NdPtSi (I41md) by GGA-PBE → ρ 9.45 g cm⁻³, energy relative to competing phases -82 meV atom⁻¹, electronic density of states at the Fermi level N(E_F) 0.74 per eV per atom
orthorhombic Al2 La1 Lu1 O6 (Pmn2_1, no. 31) by r²SCAN → ρ 7.34 g cm⁻³, energy relative to competing phases 44 meV atom⁻¹, E_coh per atom 6.82 eV per atom
orthorhombic As1 Te1 Ti1 (Immm, no. 71) by r²SCAN → ρ 6.83 g cm⁻³, energy relative to competing phases 14 meV atom⁻¹, E_coh per atom 4.03 eV per atom, electronic density of states at the Fermi level N(E_F) 0.12 per eV per atom
orthorhombic Cr1 Li1 Se2 (Pnma, no. 62) by r²SCAN → ρ 4.97 g cm⁻³, E_coh per atom 3.61 eV per atom
CsTaO2Br2 (P-62m) by r²SCAN+rVV10 → ρ 5.64 g cm⁻³, energy relative to competing phases 13 meV atom⁻¹, E_coh per atom 5.33 eV per atom
cubic Pa1 Rb1 Se3 (Pm-3m, no. 221) by r²SCAN → ρ 5.54 g cm⁻³, energy relative to competing phases -35 meV atom⁻¹, E_coh per atom 4.56 eV per atom
hexagonal Bi1 Mg1 O6 Pd1 Rb1 (P6_322, no. 182) by r²SCAN+rVV10 → ρ 5.15 g cm⁻³, energy relative to competing phases 12 meV atom⁻¹, E_coh per atom 4.11 eV per atom
triclinic P4 S4 Te1 (P-1, no. 2) by r²SCAN+D4 → ρ 2.66 g cm⁻³
trigonal Ba2 Br1 N1 (P-3m1, no. 164) by r²SCAN+rVV10 → ρ 5.46 g cm⁻³, E_coh per atom 4.18 eV per atom
orthorhombic Ba2 O9 Sr1 Ti3 (Cmm2, no. 35) by r²SCAN → ρ 5.70 g cm⁻³, energy relative to competing phases 6 meV atom⁻¹, E_coh per atom 6.45 eV per atom
YNiIn (P-62m) by r²SCAN → ρ 7.26 g cm⁻³, E_coh per atom 4.27 eV per atom, electronic density of states at the Fermi level N(E_F) 0.88 per eV per atom
Cu3PdO4 (P42/m) by r²SCAN → ρ 7.19 g cm⁻³, E_coh per atom 4.08 eV per atom, electronic density of states at the Fermi level N(E_F) 0.247 per eV per atom
CaCrO4 (I41/amd) by r²SCAN+U → ρ 3.17 g cm⁻³, energy relative to competing phases -184 meV atom⁻¹ [observed: density = 3.12 g/cm³]
ThN2Br2 (Immm) by rev-vdW-DF2 → ρ 5.58 g cm⁻³, energy relative to competing phases 377 meV atom⁻¹
K3AgO2 (R-3c) by r²SCAN+rVV10 → ρ 3.36 g cm⁻³, E_coh per atom 3.00 eV per atom [observed: K3AgO2 (P212121): density = 3.45 g/cm³ (single crystal)]
1T-silicon ditelluride by r²SCAN+rVV10 → ρ 5.62 g cm⁻³, energy relative to competing phases 122 meV atom⁻¹, E_coh per atom 3.24 eV per atom, electronic density of states at the Fermi level N(E_F) 0.49 per eV per atom [observed: SiTe2 (phase not stated): density = 4.39 g/cm³]